gas-phase protolysis SiH(N(CH3)2)3 + PH3 → CH3N(CH3)Si(N(CH3)2)(PH2)N(CH3)CH3 + H2 by PBE0-D3(BJ)//ωB97X-D3(BJ) (remark: the same calculation in ωB97M-V missed its lab check on activation energies) => H(TS) − H(separated reactants) at 298 K on the singlet (S = 0) surface 221.4 kJ mol⁻¹
vapor-phase conversion of SiH2I2 and SiF4 into SiHFI2 and SiHF3 by exchange of ligands by PBE0-D3(BJ)//ωB97X-D3(BJ) (remark: not checked against measurements) => H(TS) − H(separated reactants) at 298 K on the singlet (S = 0) surface 163.9 kJ mol⁻¹
gas-phase protolysis Co(EtCp)2 + CH3OH → Co(CH3O)(EtCp) + EtCpH, EtCpH: 1-ethylcyclopentadiene by ωB97M-V//ωB97X-D3(BJ) (remark: this method missed its lab check on activation energies; part of the path wasn't followed, so the barrier may be higher) => ΔH‡(298 K) relative to separated reactants on the doublet surface 94.2 kJ mol⁻¹
gas-phase reaction Sn(CH3O)(CH3)3 + CH3OH → Sn(CH3O)2(CH3)2 + CH4 by PBE0-D3(BJ)//ωB97X-D3(BJ) (remark: the same calculation in ωB97M-V missed its lab check on activation energies) => H(TS) − H(separated reactants) at 298 K on the singlet (S = 0) surface 103.5 kJ mol⁻¹
gas-phase reaction B(CH3)3 + PH3 → CH3B(CH3)PH2 + CH4 by PW6B95-D3(BJ)//ωB97X-D3(BJ) (remark: the same calculation in ωB97M-V missed its lab check on activation energies) => H(TS) − H(separated reactants) at 298 K on the singlet (S = 0) surface 108.1 kJ mol⁻¹
gas-phase reaction Sn(CH3)2F2 + HF → Sn(CH3)F3 + CH4 by r²SCAN-D4//ωB97X-D3(BJ) (remark: the same calculation in ωB97M-V missed its lab check on activation energies) => H(TS) − H(separated reactants) at 298 K on the singlet (S = 0) surface 69.9 kJ mol⁻¹
the gas-phase ligand exchange WOF4 + SiH3N(CH3)2 → WO(N(CH3)2)F3 + SiH3F by ωB97M-V//ωB97X-D3(BJ) (ωB97X-V for some structures) (remark: not checked against measurements) => H(TS) − H(separated reactants) at 298 K on the singlet (S = 0) surface -30.9 kJ mol⁻¹
bimolecular gas-phase insertion step SiHCl + SiH2Cl2 → SiH2ClSiHCl2 by CCSD(T)//ωB97X-D3(BJ) (remark: the same calculation in ωB97M-V missed its lab check on activation energies) => H(TS) − H(separated reactants) at 298 K on the singlet (S = 0) surface 5.7 kJ mol⁻¹
oxidative addition CuCl(g) + GeH4(g) → CuH(GeH3)Cl(g) by ωB97M-V//ωB97X-D3(BJ) (remark: this method missed its lab check on activation energies) => activation enthalpy ΔH‡ at 298 K for the triplet pathway from isolated reactants 260.1 kJ mol⁻¹
gas-phase abstraction Ru(cod)(CO)3 + OH → Ru(cyclo[CH2CH2CHCHCH2CHCHCH])(CO)3 + H2O, cod: 1,5-cyclooctadiene by ωB97M-V//ωB97X-D3(BJ) (remark: this method missed its lab check on activation energies) => ΔH‡(298 K) relative to separated reactants on the doublet surface -24.5 kJ mol⁻¹
gas-phase reaction WBr4F + HF → WBr3F2 + HBr by PBE0-D3(BJ)//ωB97X-D3(BJ) (remark: the same calculation in ωB97M-V missed its lab check on activation energies; strong spin-orbit coupling is left out) => ΔH‡(298 K) relative to separated reactants on the doublet surface 8.8 kJ mol⁻¹
the gas-phase reaction Ru(dmpd)2 + C6H5OH → Ru(OC6H5)(dmpd) + Hdmpd, second reactant: a molecular model of a phenolic hydroxyl; surface modeled: an oxidised carbon mask, or a resist; Hdmpd: 2,4-dimethyl-1,3-pentadiene, dmpd: 2,4-dimethylpentadienyl by ωB97M-V//ωB97X-D3(BJ) (remark: not checked against measurements; the saddle lies below the separated products; part of the path wasn't followed, so the barrier may be higher) => H(TS) − H(separated reactants) at 298 K on the singlet (S = 0) surface 60.1 kJ mol⁻¹
gas-phase abstraction Rh(EtCp)(chd) + CH3 → Rh(cyclo[C(CHCH3)CHCHCHCH])(chd) + CH4, chd: 1,3-cyclohexadiene by PBE0-D3(BJ)//ωB97X-D3(BJ) (remark: the same calculation in ωB97M-V missed its lab check on activation energies) => ΔH‡(298 K) relative to separated reactants on the doublet surface 20.2 kJ mol⁻¹
gas-phase reaction IrF6 + CH3SH → Ir(CH3S)F5 + HF by ωB97M-V//ωB97X-D3(BJ) (remark: this method missed its lab check on activation energies; strong spin-orbit coupling is left out) => ΔH‡(298 K) relative to separated reactants on the doublet surface 41.7 kJ mol⁻¹
gas-phase ligand exchange Ir(acac)3 + AlH3 → IrH(acac)2 + AlH2(acac), acac: acetylacetonate by PBE0-D3(BJ)//ωB97X-D3(BJ) (remark: not checked against measurements; part of the path wasn't followed, so the barrier may be higher; a far lower saddle may exist) => H(TS) − H(separated reactants) at 298 K on the singlet (S = 0) surface -59.7 kJ mol⁻¹
the gas-phase protolysis SiF4 + HBr → SiBrF3 + HF by ωB97M-V//ωB97X-D3(BJ) (remark: this method missed its lab check on activation energies) => H(TS) − H(separated reactants) at 298 K on the singlet (S = 0) surface 159.0 kJ mol⁻¹
gas-phase protolysis Pt(CH3O)(CH3)2Cp + CH3OH → Pt(CH3O)2(CH3)Cp + CH4 by PBE0-D3(BJ)//ωB97X-D3(BJ) (remark: the same calculation in ωB97M-V missed its lab check on activation energies; part of the path wasn't followed, so the barrier may be higher) => H(TS) − H(separated reactants) at 298 K on the singlet (S = 0) surface 146.1 kJ mol⁻¹
vapor-phase conversion of MoH2Cl2 and BH3 into MoH3Cl and BH2Cl by exchange of ligands by CCSD(T)//ωB97X-D3(BJ) (remark: not checked against measurements; the saddle lies below the separated products; its basis overbinds saddles with such heavy atoms, so the barrier is probably too low) => activation enthalpy ΔH‡ at 298 K for the triplet pathway from isolated reactants -39.6 kJ mol⁻¹
the gas-phase abstraction Cu(Me-amd) + Cl → Cu(CH3NC(CH2)NCH3) + HCl, Me-amd: N,N'-dimethylacetamidinate by r²SCAN-D4//ωB97X-D3(BJ) (remark: the same calculation in ωB97M-V missed its lab check on activation energies; the saddle lies below the separated products) => ΔH‡(298 K) relative to separated reactants on the doublet surface -67.3 kJ mol⁻¹
oxidative addition Pt(CH3)2(CO)2(g) + SiH2Cl2(g) → PtH(SiHCl2)(CH3)2(CO)2(g) by r²SCAN-D4//ωB97X-D3(BJ) (remark: the same calculation in ωB97M-V missed its lab check on activation energies) => H(TS) − H(separated reactants) at 298 K on the singlet (S = 0) surface 71.7 kJ mol⁻¹
silylation channel of the gas-phase SiH2I2 + Si2Cl6 reaction leading to SiH2ISiCl3 + SiCl3I by PW6B95-D3(BJ)//ωB97X-D3(BJ) (remark: not checked against measurements; a lower saddle may exist) => H(TS) − H(separated reactants) at 298 K on the singlet (S = 0) surface 265.8 kJ mol⁻¹
the gas-phase protolysis AlCl3 + HBr → AlBrCl2 + HCl by ωB97M-V//ωB97X-D3(BJ) (remark: this method missed its lab check on activation energies; the saddle lies below the separated products) => H(TS) − H(separated reactants) at 298 K on the singlet (S = 0) surface -9.6 kJ mol⁻¹
the gas-phase ligand exchange ScCl3 + Si(CH3)3(N(CH3)2) → Sc(N(CH3)2)Cl2 + SiCl(CH3)3 by r²SCAN-D4//ωB97X-D3(BJ) (remark: not checked against measurements; the saddle lies below the separated products) => H(TS) − H(separated reactants) at 298 K on the singlet (S = 0) surface 4.2 kJ mol⁻¹
gas-phase protolysis Cu(P(CH3)3)Cp + HCOOH → Cu(P(CH3)3)(HCOO) + CpH by PBE0-D3(BJ)//ωB97X-D3(BJ) (remark: the same calculation in ωB97M-V missed its lab check on activation energies; the saddle lies below the separated products) => H(TS) − H(separated reactants) at 298 K on the singlet (S = 0) surface 5.0 kJ mol⁻¹